Ga5N2P2Sb (R3m) / r2SCAN meta-GGA (remark: doubtful) / density of electronic states g(E) within roughly 0.2 eV on either side of the Fermi level 0.161 states/eV per atom
Rh3Cu2Ag2 (Cmcm) / r2SCAN meta-GGA / formation energy 0.15 eV per atom
Ca2Ti2SnO8 (C2/m) / r2SCAN meta-GGA / formation energy -3.05 eV per atom
Ge2S3H2 (R-3), -0.75% (0001) biaxial strain / BEEF-vdW / calculated minimum direct band gap 2.666 eV
Y6CoBiSb (P-6), +1% (10-10) biaxial strain / PET-MAD-S 1.6 (machine-learned potential) / V/N 27.5 Å^3/atom
Pb2Al2O5 (Immm) / DD-r2SCANH / calculated minimum direct band gap 4.274 eV
LuGa2Al2 (I4/mmm) / r2SCAN meta-GGA / formation energy -0.34 eV per atom
Lu3Pb7 (Cmmm) / r2SCAN meta-GGA / V/N 27.6 Å^3/atom
W2Nb2CN (P3m1) / r2SCAN meta-GGA / V/N 13.1 Å^3/atom
Co3Pt2Fe3 (R-3m) / r2SCAN meta-GGA / V/N 12.8 Å^3/atom
cesium hydrogen fluoride (CsHF2) (P63/mmc) / GGA-PBEsol / m_e* 0.56 m0
C3ClN (P21/m) / DSH / calculated energy gap 6.96 eV
1T-niobium(IV) sulfide, -1.2% strain applied along the [1-100] axis / rev-vdW-DF2 / V/N 18.7 Å^3/atom
rocksalt indium monophosphide, -1.5% biaxial strain parallel to (001), zero out-of-plane strain / AM05 / density of electronic states g(E) within roughly 0.2 eV on either side of the Fermi level 0.528 states/eV per atom / average Fermi velocity 7.451 10⁵ m/s / energy relative to the unstrained structure 5.828 meV/atom / average in-plane stress (tensile positive) -3.312 GPa
FeCu2Al4 (R-3m), ordered, space group R-3m, 50% unlike pairs / PET-OMat-S (machine-learned potential) / bulk modulus B 112 GPa
Ag2CdSiSTe3 (P1), P1 order with 67% unlike pairs / PET-MAD-S 1.6 (machine-learned potential) / V/N 29.0 Å^3/atom
Au2ZnSiS4 (Pc) / r2SCAN meta-GGA / m_e* 0.73 m0
B3N2P (Fmm2), pressurized to 1 GPa / PBE0 / calculated energy gap 1.81 eV
SnGe (C2/m), -3.6% (010) biaxial strain / DFT-LDA / density of electronic states g(E) within roughly 0.2 eV on either side of the Fermi level 0.401 states/eV per atom
CdZrN2 (P3m1), using the ZnZrN2 cell parameters / BLYP / orientationally averaged effective hole mass (harmonic average) 0.473 m0
Sr2As2O2S3 (C2/m) / GGA-PBEsol / V/N 19.8 Å^3/atom
CrAl (Pm-3m) / r2SCAN meta-GGA (remark: not the ground state) / bulk modulus B 128 GPa
manganous fluoride (MnF2) (I4/mmm) / PBEsol+SOC / maximum spin magnetic moment on a single atom 4.567 μB / largest orbital moment magnitude on any atom 0.001 μB [measured: MnF2 (rutile, P42/mnm): ordered moment = 5 μB (for Mn)]
V2Rh3 (Immm) / vdW-DF / density of electronic states g(E) within roughly 0.2 eV on either side of the Fermi level 1.074 states/eV per atom